First-principles data

r²SCAN+rVV10 run on CsAgZnS2 (Cmme) finished: ρ_calc = 4.79 g/cc, formation energy with respect to competing phases = -10 meV/atom, atomisation energy per atom = 3.29 eV atom⁻¹
r²SCAN run on KWB3O8 (P1) finished: ρ_calc = 3.62 g/cc, formation energy with respect to competing phases = 75 meV/atom, atomisation energy per atom = 6.29 eV atom⁻¹
r²SCAN run on RbGaCr2O8 (C2/m) finished: ρ_calc = 3.44 g/cc, formation energy with respect to competing phases = -34 meV/atom, atomisation energy per atom = 4.74 eV atom⁻¹
r²SCAN run on hexagonal rhenium diboride finished: ρ_calc = 12.67 g/cc, formation energy with respect to competing phases = -92 meV/atom, atomisation energy per atom = 7.10 eV atom⁻¹, density of states at the Fermi energy = 0.20 per eV per atom [lab value: density 12.68 g/cm³ (hexagonal, theoretical density)]
r²SCAN+rVV10 run on BaRuSb3 (I4mm) finished: ρ_calc = 7.61 g/cc, formation energy with respect to competing phases = 79 meV/atom, atomisation energy per atom = 4.05 eV atom⁻¹, density of states at the Fermi energy = 0.46 per eV per atom
r²SCAN run on BeAl2SnAs4 (I-4) finished: ρ_calc = 4.42 g/cc, formation energy with respect to competing phases = 7 meV/atom, atomisation energy per atom = 3.65 eV atom⁻¹
r²SCAN run on Pa2HfIn4 (P4/mbm) finished: ρ_calc = 10.05 g/cc, formation energy with respect to competing phases = 241 meV/atom, atomisation energy per atom = 4.08 eV atom⁻¹, density of states at the Fermi energy = 1.14 per eV per atom
r²SCAN+rVV10 run on Bi2SnSe4 (P3m1) finished: ρ_calc = 6.87 g/cc, formation energy with respect to competing phases = 35 meV/atom, atomisation energy per atom = 3.18 eV atom⁻¹